Calculated properties

Ti$_3$TaAl$_8$ intermetallic in Cm, #8
functional: DFT-PBEsol
mean distance from Ti to its 12 nearest neighbours: 2.815 Å